Simulation summary

amorphous In-Ga oxide (In:Ga = 3:1), O atom (bonded to 2 In and 1 Ga; 2.86 Å from the defect) at an O vacancy (charge +2; the missing O was bonded to 3 In; nearest metals In at 2.5 Å, In at 2.6 Å, In at 2.9 Å, Ga at 3.1 Å and In at 3.2 Å)
functional: HSE06 on r2SCAN geometries
remark: such values missed their lab check; a learned potential made the glass; includes a lasting rearrangement of the glass
¹⁷O NMR quadrupolar coupling parameter C_Q: 6.57 MHz

amorphous Ga₂O₃ (a-Ga₂O₃), O atom (bonded to 3 Ga; 2.39 Å from the defect) at an O vacancy with one H 2.5 Å away (charge -1; as H on metal; the missing O was bonded to 3 Ga; the metals nearest to the vacant site are Ga at 1.1 Å, Ga at 1.6 Å, Ga at 2.5 Å, Ga at 3.1 Å and Ga at 3.4 Å)
functional: DFT-r2SCAN
remark: such values missed their lab check; a learned potential made the glass; metals trap two of the electrons
¹⁷O NMR quadrupolar coupling parameter C_Q: 6.63 MHz
EFG asymmetry parameter η: 0.22

amorphous In-Ga-Zn oxide (In:Ga:Zn = 2:1:2), O atom (neighbours Ga at 1.83 Å (which has 4 O), Zn at 1.91 Å (4 O), Zn at 1.97 Å (4 O); 3.27 Å from the defect) at an O vacancy holding one H (charge +1; as H on metal; the missing O was bonded to 1 In, 1 Ga and 1 Zn; nearest metals Ga at 1.7 Å, In at 2.3 Å, Zn at 2.4 Å, In at 3.3 Å and Zn at 3.3 Å)
functional: DFT-r2SCAN
remark: such values missed their lab check; a learned potential made the glass
¹⁷O NMR quadrupolar coupling parameter C_Q: -4.26 MHz
EFG asymmetry parameter η: 0.78

amorphous oxide of In and Ga in the atomic ratio 2:1, O atom (bonded to 3 In and 1 Ga; 2.82 Å from the defect) at an O vacancy holding one H (charge -1; as H on metal; the missing O was bonded to 2 In and 1 Ga; nearest metals In at 1.9 Å, In at 2.0 Å, Ga at 2.8 Å, In at 3.4 Å and In at 3.4 Å)
functional: DFT-r2SCAN
remark: such values missed their lab check; a learned potential made the glass; it may ionize in a larger cell; metals trap two of the electrons, and in HSE06 such forms are almost never as stable as charge +1; includes a lasting rearrangement of the glass
¹⁷O NMR quadrupolar coupling parameter C_Q: 2.82 MHz
EFG asymmetry parameter η: 0.14

amorphous oxide of In and Ga in the atomic ratio 1:5, O atom (of a hydroxyl; neighbours Ga at 1.91 Å (which has 6 O), Ga at 2.13 Å (4 O), Ga at 2.18 Å (5 O); H at 0.978 Å; 0.98 Å from the defect) at interstitial H (charge -1; as a hydroxyl; nearest metals Ga at 2.2 Å, Ga at 2.3 Å, Ga at 2.3 Å, Ga at 2.6 Å and Ga at 2.7 Å)
functional: DFT-r2SCAN
remark: such values missed their lab check; a learned potential made the glass; metals trap two of the electrons, and in HSE06 such forms are almost never as stable as charge +1; includes a lasting rearrangement of the glass; the sign means little, as η is near 1
¹⁷O NMR quadrupolar coupling parameter C_Q: -4.59 MHz
EFG asymmetry parameter η: 0.87

amorphous In-Ga-Zn oxide (In:Ga:Zn = 1:4:1), O atom (bonded to 3 Ga; 2.78 Å from the defect) at interstitial H (charge -1; as H on metal; nearest metals Ga at 1.7 Å, Zn at 1.9 Å, Ga at 2.5 Å, Ga at 2.6 Å and Ga at 3.2 Å)
functional: LAK on r2SCAN geometries
remark: such values missed their lab check; a learned potential made the glass; usually not the lowest form at this charge; the sign means little, as η is near 1
¹⁷O NMR quadrupolar coupling parameter C_Q: 4.25 MHz

a-InGaZnO (In:Ga:Zn = 1:3:2), O atom (bonded to 1 Ga and 2 Zn at 1.85 to 1.95 Å), defect-free, melt-quenched sample 8
functional: r2SCAN with semicore states
remark: such values missed their lab check; a learned potential made the glass
¹⁷O NMR quadrupolar coupling parameter C_Q: 4.49 MHz

amorphous Ga-Zn oxide (Ga:Zn = 1:2), O atom (bonded to 1 Ga and 3 Zn; 3.99 Å from the defect) at interstitial H (charge -1; as H on metal; nearest metals Zn at 1.7 Å, Ga at 1.7 Å, Zn at 2.7 Å, Zn at 3.0 Å and Zn at 3.1 Å)
functional: DFT-r2SCAN
remark: such values missed their lab check; a learned potential made the glass; usually not the lowest form at this charge
¹⁷O NMR quadrupolar coupling parameter C_Q: 3.14 MHz
EFG asymmetry parameter η: 0.45

a-InGaZnO (In:Ga:Zn = 2:3:1), O atom (bonded to 3 In and 1 Zn; to 2 In and 1 Zn without the defect; 3.04 Å from the defect) at interstitial H (charge -1; as a hydroxyl; nearest metals Ga at 2.3 Å, In at 2.8 Å, In at 2.8 Å, In at 2.9 Å and Ga at 2.9 Å)
functional: DFT-r2SCAN
remark: such values missed their lab check; a learned potential made the glass; metals trap two of the electrons, and in HSE06 such forms are almost never as stable as charge +1; includes a lasting rearrangement of the glass
¹⁷O NMR quadrupolar coupling parameter C_Q: 2.09 MHz
EFG asymmetry parameter η: 0.12

amorphous InGaZnO₄ generated with a cooling rate of 3 K/ps, O atom (bonded to 1 In, 1 Ga and 1 Zn; 3.25 Å from the defect) at an O vacancy (charge +2; the missing O was bonded to 1 In, 1 Ga and 1 Zn; nearest metals In at 2.1 Å, Ga at 2.4 Å, Zn at 2.7 Å, Ga at 3.6 Å and Ga at 3.7 Å)
functional: HSE06 on r2SCAN geometries
remark: such values missed their lab check; a learned potential made the glass; includes a lasting rearrangement of the glass
¹⁷O NMR quadrupolar coupling parameter C_Q: -5.31 MHz

amorphous oxide of In and Ga in the atomic ratio 1:2, O atom (bonded to 1 In and 2 Ga; to 2 In and 2 Ga without the defect; 1.89 Å from the defect) at interstitial H (charge -1; as a hydroxyl; nearest metals Ga at 2.3 Å, Ga at 2.4 Å, Ga at 2.6 Å, Ga at 3.0 Å and In at 3.3 Å)
functional: LAK on r2SCAN geometries
remark: such values missed their lab check; a learned potential made the glass; metals trap two of the electrons, and in HSE06 such forms are almost never as stable as charge +1
¹⁷O NMR quadrupolar coupling parameter C_Q: 5.04 MHz

a-InGaZnO (In:Ga:Zn = 5:1:6), O atom (bonded to 2 In and 1 Zn at 1.94 to 2.19 Å), defect-free, melt-quenched sample 5
functional: r2SCAN with semicore states
remark: such values missed their lab check; a learned potential made the glass
¹⁷O NMR quadrupolar coupling parameter C_Q: 4.20 MHz